{"formula": "TiCO4", "sg": "P63mc", "xc": "PBE", "remark": "doubtful", "harmonic mean of the directional hole effective masses [m_0]": 1.726}
{"formula": "NiSnNb2O8", "sg": "C2/m", "case": "-1% biaxial strain parallel to (001)", "xc": "PBE+U", "harmonic mean of the directional hole effective masses [m_0]": 1.458, "maximum local spin moment [μB]": 1.743}